First-principles data

Within r2SCAN+rVV10, a film of rutile-type RuO2 (100) on cubic Nb3Sn (110) is found to have an ideal work of separation of 6.55 J/m2, a minimum distance across the interface d_min of 1.97 angstrom and a contact potential across the interface of 2.08 eV. Within r2SCAN+rVV10, a film of NaCl-type LiI (100) on tetragonal NaMgAs (001) is found to have an ideal work of separation of 0.383 J/m2, a minimum distance across the interface d_min of 2.93 angstrom and an interfacial dipole energy of 1.32 eV. Within r2SCAN+rVV10, a film of cubic LiCl (100) on rhombohedral KPrO2 (10-14) is found to have an ideal work of separation of 0.767 J/m2, a minimum distance across the interface d_min of 1.92 angstrom and an interfacial dipole energy of 2.04 eV. Within r2SCAN+rVV10, a film of rhombohedral Ti8C5 (0001) on cubic Li2S (111) (remark: this method failed a lab check: work of separation) is found to have an ideal work of separation of 0.734 J/m2. Within r2SCAN+rVV10, a film of face-centered cubic Pt (111) on cubic TiRu (111) is found to have an ideal work of separation of 5.51 J/m2, a minimum distance across the interface d_min of 2.47 angstrom and a contact potential across the interface of 2.29 eV. a film of orthorhombic GeS (001) on InSe (0001) [P63/mmc] was studied in r2SCAN+rVV10, where its ideal work of separation equals 0.192 J/m2, its minimum distance across the interface d_min equals 3.34 angstrom and its interfacial dipole energy equals 0.0551 eV. Within r2SCAN+rVV10, Fm-3m Cu(100) on I4/m Ti4O5(001) is found to have an ideal work of separation of 1.80 J/m2, a minimum distance across the interface d_min of 2.35 angstrom and a contact potential across the interface of 2.54 eV. Fm-3m Pt(110) on I4/mmm Sm2O2Te(103) was studied in r2SCAN+rVV10 (remark: this method failed a lab check: work of separation), where its ideal work of separation equals 2.16 J/m2. Fm-3m NbN(100) on Fm-3m LiF(100) was studied in r2SCAN+rVV10 (remark: this method failed a lab check: work of separation), where its ideal work of separation equals 0.445 J/m2. Ir(111) on HfO2(210) (polar orthorhombic hafnia structure) was studied in r2SCAN+rVV10 (remark: this method failed a lab check: a work of adhesion's change between two substrates), where its ideal work of separation equals 1.51 J/m2, its work of adhesion (limited to the metal's work of cohesion) equals 1.51 J/m2 and its angle of contact equals 119 degrees. a film of cubic RbBr (100) on K2NiF4-type Ba2ZrS4 (001), lattice match 2 was studied in r2SCAN+rVV10, where its ideal work of separation equals 0.394 J/m2, its minimum distance across the interface d_min equals 3.12 angstrom and its interfacial dipole energy equals -0.697 eV. the Ni (001)–MgAl2O4 (001) interface was studied in r2SCAN+rVV10 (remark: this method failed a lab check: a work of adhesion's change between two substrates), where its ideal work of separation equals 1.16 J/m2, its work of adhesion (limited to the metal's work of cohesion) equals 1.16 J/m2 and its angle of contact equals 127 degrees. a film of cubic SrF2 (110) on monoclinic As2S3 (010) was studied in r2SCAN+rVV10, where its ideal work of separation equals 0.394 J/m2, its minimum distance across the interface d_min equals 2.69 angstrom and its interfacial dipole energy equals -0.627 eV. Within r2SCAN+rVV10, a film of MAX-phase Zr2InN (0001) on zinc-blende BN (111)B, lattice match 2 (remark: this method failed a lab check: work of separation) is found to have an ideal work of separation of 4.11 J/m2. a film of tetragonal ZrAl3 (001) on cubic BeSe (110) was studied in r2SCAN+rVV10 (remark: this method failed a lab check: work of separation), where its ideal work of separation equals 0.762 J/m2. a film of zinc-blende BN (110) on cubic In2O3 (110) was studied in r2SCAN+rVV10, where its ideal work of separation equals 2.09 J/m2, its minimum distance across the interface d_min equals 1.48 angstrom and its interfacial dipole energy equals 2.19 eV. Within r2SCAN+rVV10, a film of cubic MgAu (100) on orthorhombic AlGaN2 (010) [wurtzite (10-10)] (remark: this method failed a lab check: work of separation) is found to have an ideal work of separation of 1.94 J/m2. Fm-3m NaBr(110) on Pnma CaZrO3(001) was studied in r2SCAN+rVV10, where its ideal work of separation equals 0.900 J/m2, its minimum distance across the interface d_min equals 2.19 angstrom and its interfacial dipole energy equals -0.602 eV. Within r2SCAN+rVV10, Fm-3m NaCl(110) on Fd-3m ZnAl2O4(110), fit 2 is found to have an ideal work of separation of 0.697 J/m2, a minimum distance across the interface d_min of 2.18 angstrom and an interfacial dipole energy of -1.47 eV. a film of antifluorite K2S (111) on antifluorite Na2Te (111) was studied in r2SCAN+rVV10, where its ideal work of separation equals 0.566 J/m2, its minimum distance across the interface d_min equals 2.74 angstrom and its interfacial dipole energy equals -0.878 eV. a film of face-centered cubic Pt (111) on rhombohedral In6WO12 (0001) was studied in r2SCAN+rVV10 (remark: this method failed a lab check: work of separation), where its ideal work of separation equals 1.24 J/m2. a film of cuprite Cu2O (111) on zircon-type YVO4 (110) was studied in r2SCAN+rVV10, where its ideal work of separation equals 1.36 J/m2, its minimum distance across the interface d_min equals 1.85 angstrom and its interfacial dipole energy equals -0.0128 eV. a film of B1 KF (100) on tetragonal RbAlF4 (111), lattice match 2 was studied in r2SCAN+rVV10, where its ideal work of separation equals 0.392 J/m2, its minimum distance across the interface d_min equals 2.51 angstrom and its interfacial dipole energy equals -0.804 eV. a film of tetragonal TiSb2 (110) on tetragonal Ti5Si4 (001) was studied in r2SCAN+rVV10, where its ideal work of separation equals 2.62 J/m2, its minimum distance across the interface d_min equals 2.50 angstrom and its contact potential across the interface equals 1.04 eV.